| Compound | Space group | System | measured | Method | Result |
|---|---|---|---|---|---|
| V6GaC4 | No. 63 | - | - | r2SCAN meta-GGA | magnetic moment 0.00 μB/atom |
| Mg5Rh2 | No. 194 | (0001) facet | - | GGA-PBEsol | E_vac − EF 3.40 eV |
| chalcopyrite ZnGeAs2 | No. 122 | - | - | G₀W₀@r2SCAN (with r2SCAN's spin-orbit coupling added) | calculated Eg^dir (G0W0+SOC) 1.05 eV; calculated difference between the direct and fundamental band gaps (G0W0+SOC) 0.00 eV |
| monoclinic AgO | - | (111) facet | - | r2SCAN meta-GGA | surface energy 0.82 J/m² |
| AlSb | F-43m | - | - | r2SCAN meta-GGA | r2SCAN Boltzmann-transport lattice thermal conductivity κl along the best-conducting direction at 300 K 60.94 W/(m K) |
| MnIrO4 | Cmmm | - | - | r2SCAN meta-GGA | largest site-resolved magnetic moment 2.71 μB; magnetisation μ0M 0.40 T; abs(P(EF)) 65 %; energy advantage of parallel spin alignment over the best alternative arrangement 17 meV per magnetic atom |
| ZnTe | - | - | electronic permittivity = 7.3 (optical dielectric constant) | r2SCAN meta-GGA | high-frequency dielectric constant 7.82 |
| Sc3GaO6 | No. 206 | - | - | HSE06 hybrid DFT | calculated E_gap 4.40 eV |